Simulation summary

reaction SiI2CH3* → CH3* + SiI2* on tetragonal MoSi2(110) by non-spin-polarized r2SCAN+rVV10//rev-vdW-DF2 in VASP (remark: the same calculation in rev-vdW-DF2 missed its lab check; these minima needn't be the lowest) → forward activation energy from the local minimum immediately preceding the transition state 2.100 eV, reverse E_a from the product-side minimum next to the TS 1.284 eV
reaction MoO2Cl2* + SiH3* → MoO2Cl* + SiH3Cl* on Mo5Si3(110) by non-spin-polarized r2SCAN+rVV10//rev-vdW-DF2 in VASP (remark: the same calculation in rev-vdW-DF2 missed its lab check; these minima needn't be the lowest) → forward activation energy from the local minimum immediately preceding the transition state 0.412 eV, reverse E_a from the product-side minimum next to the TS 0.617 eV